DFT results

| Crystal | Symmetry | Case | Functional | Remark | Result | lab value |
|---|---|---|---|---|---|---|
| Y3PdZn3Si2 | P-62m | (10-10) surface, 11.7 Å film | PET-OMat-S (machine-learned potential) | - | surface energy 1.3 J m-2 | - |
| Sn3Ge4 | C2/m | (100) surface, 14.1 Å film, hydrogen-capped | DFT (LDA) | - | density of states N(E) averaged over approximately E_F ± 0.2 eV 0.018 states/eV per atom | - |
| L12 VPt3 | - | substitutional Cr on the vanadium site (Cr(V)), 1 in 8 | DFT-r2SCAN | - | density of states N(E) averaged over approximately E_F ± 0.4 eV 0.906 states/eV per atom; degree of spin polarisation around E_F 54.72 %; total magnetization of the cell 12.75 Bohr magnetons; maximum atom-resolved spin moment 3.457 Bohr magnetons | - |
| BeV2O6 | C2 | N substituting for O (site 3 of 3), 2.78% N | DFT-PBEsol | doubtful: the cell isn't fully relaxed | total magnetization of the cell 1 Bohr magnetons; maximum atom-resolved spin moment 0.558 Bohr magnetons | - |
| Sr3Ga3Ge2TaO14 | #150 | neutral Ge vacancy (V(Ge)), 46-atom cell | r2SCAN+D3(BJ)-ATM | - | calculated largest spacing between adjacent energy levels near the Fermi level 1.179 eV; calculated electronic gap between occupied and empty levels 0.000 eV | - |
| rubidium calcium fluoride (RbCaF3) | #127 | (100) surface plane, 12.5 Å film | DFT (LDA) | - | electron affinity 1.2 eV | - |
| NbW3S6Te2 | P3m1 | N substituting for S (site 2 of 6), 1 in 18 | r2SCAN+D3(BJ) | - | density of states N(E) averaged over approximately E_F ± 0.4 eV 0.339 states/eV per atom | - |
| GaAl3As4 | Cm | - | DFT-HSE06 | - | calculated largest spacing between adjacent energy levels near the Fermi level 2.061 eV; calculated electronic gap between occupied and empty levels 2.061 eV | Ga0.25Al0.75As (alloy, F-43m): band gap = 2.0 eV (300 K, indirect, Schottky barrier photoresponse) |
| TaRu3Ge2 | - | (101)-oriented slab, about 11 Å thick (on the ordered crystal's own axes) | DFT-HSE06 | - | work function 4.6 eV | - |
| KScO2 | #194 | - | r2SCAN+D3(BJ) | - | V/N 13 Å³/atom | - |
| UPTe | I4/mmm | (100) surface, 6.0 Å film | DFT-PBEsol | - | magnetic moment per atom 0.6 Bohr magnetons per atom | - |
| Mg2IrCu3 | R-3m | neutral Ir-on-Mg antisite, 24-atom cell, from the pure elements | BLYP | doubtful: it includes the strain energy of another functional's geometry | defect formation enthalpy ΔH_f 1.3 eV | - |